DFT results

crystal  symmetry  system  method  mean transverse strain [%]
Li2 Mn1 N2  #164  -0.75% [1-100] uniaxial strain  DFT (r2SCAN)  0.201
α-B$_{6}$O  -  -1.6% [1-100] uniaxial strain  DFT (PBEsol)  0.257
glaserite-type K$_{3}$NaSe$_{2}$O$_{8}$  #164  +1.5% [1-100] uniaxial strain  DFT (r2SCAN)  -0.316
C1 Na1 O3 Rb1  #156  -0.5% [0001] uniaxial strain  DFT (PBEsol)  0.084
Al1 Ga1 In2 P4  #160  +2.4% [11-20] uniaxial strain  DFT (PBE)  -0.599
O2 Si1  #180  -0.75% [0001] uniaxial strain  DFT (PBE)  0.307
MgInAlO4  R3m  +2% uniaxial strain along [1-100]  DFT (PBEsol)  -0.648
anatase-type ZrO2  I41/amd  -1.5% uniaxial strain along [001]  DFT (PBEsol)  0.485
Ge5Sn  I-4m2  +1.5% uniaxial strain along [001]  DFT (PBEsol)  -0.428
C1 Ge3  #156  -2.4% [11-20] uniaxial strain  DFT (PBEsol)  0.611
Hf1 Mg1 O6 Sn1 Zn1  #146  +1.2% [0001] uniaxial strain  DFT (r2SCAN)  -0.304
KTiPCl  R3m  -1.5% uniaxial strain along [0001]  DFT (PBEsol)  0.467
Si4C3Ge  P63mc  -1.5% uniaxial strain along [0001]  DFT (PBEsol)  0.195
Al1 Mg1 O4 Sc1  #160  +1.6% [11-20] uniaxial strain  DFT (PBEsol)  -0.519
hexagonal Mg$_{2}$Ni  -  -1% [0001] uniaxial strain  DFT-LDA  0.232
Ge1 Se4 Sn1  #164  +2.4% [0001] uniaxial strain  r2SCAN+D3(BJ)  -0.174